DFT results

- VO in C2/m, no. 12: r2SCAN meta-GGA elastic shear modulus 100 GPa, E-modulus 252 GPa
- Nb$_{7}$C$_{2}$ in Pmn2$_{1}$, no. 31: PET-MAD, harmonic, on a structure that the potential relaxed and DFT didn't lowest Γ-point optical phonon frequency from a machine-learned potential (negative if imaginary) 11 cm⁻¹, highest zone-centre mode wavenumber from an ML force field neglecting LO/TO splitting 646 cm⁻¹, lowest phonon frequency at cell-doubling wavevectors from a machine-learning potential (negative if imaginary) 5 cm⁻¹, frequency of the most unstable phonon mode with a machine-learned interatomic potential (negative, or 0 if all modes are stable) 0 cm⁻¹, upper limit of the phonon spectrum predicted by an ML potential 651 cm⁻¹, average phonon frequency from a machine-learning interatomic potential 254 cm⁻¹
- W$_{7}$Ti in Im-3m, no. 229: r2SCAN meta-GGA elastic shear modulus 132 GPa, E-modulus 345 GPa
- Fe$_{4}$SiAs$_{3}$ in P6$_{3}$/mmc, no. 194: r2SCAN meta-GGA total magnetic moment per atom 0.01 μB per atom